DFT results

gaseous HfCl2I⁻, singlet, anion of: dichloroiodohafnium by r²SCAN-D4//ωB97X-D3(BJ) => singlet–triplet electronic energy gap (ET − ES) 0.03 eV
gaseous RhCl3, name: rhodium trichloride by ωB97M-V//ωB97X-D3(BJ) (remark: a ground state's spin is unsure) => singlet–triplet electronic energy gap (ET − ES) 0.06 eV, electronic energy of the quintet relative to the singlet 0.41 eV
gaseous Ta(NMe2)3, name: tris(dimethylamido)tantalum by r²SCAN-D4//ωB97X-D3(BJ) => singlet–triplet electronic energy gap (ET − ES) 0.17 eV
gaseous WF3(OH), name: trifluoro(hydroxo)tungsten by PBE0-D3(BJ)//ωB97X-D3(BJ) => singlet–triplet electronic energy gap (ET − ES) 0.36 eV
gaseous Ir(PMe3)⁻, singlet, anion of: (trimethylphosphine)iridium by B2GP-PLYP-D3(BJ)//ωB97X-D3(BJ) (remark: a ground state's spin is unsure; more diffuse functions might bind the anion more; the ion is at best metastable) => singlet–triplet electronic energy gap (ET − ES) 0.48 eV
gaseous Mo(iPrCp)2H⁺, singlet, rearranged, cation of: hydridobis(isopropylcyclopentadienyl)molybdenum by B2GP-PLYP-D3(BJ)//ωB97X-D3(BJ) (remark: a ground state's spin is unsure) => singlet–triplet electronic energy gap (ET − ES) 0.26 eV
gaseous HfI(NMe2)2⁻, singlet, anion of: bis(dimethylamido)iodohafnium by ωB97M-V//ωB97X-D3(BJ) => singlet–triplet electronic energy gap (ET − ES) 0.54 eV
gaseous WSF2, name: difluorosulfidotungsten by ωB97M-V//ωB97X-D3(BJ) => singlet–triplet electronic energy gap (ET − ES) 0.28 eV